Computed values

SevenNet-0 (machine-learned potential) predicts that Rb2ZrBr3Cl3 in #42 (remark: doubtful: the cell and its end members may not have kept one structure) has a ΔH_mix relative to Rb2ZrBr6 (Fm-3m) and Rb2ZrCl6 (Fm-3m) of -0.560 meV atom⁻¹.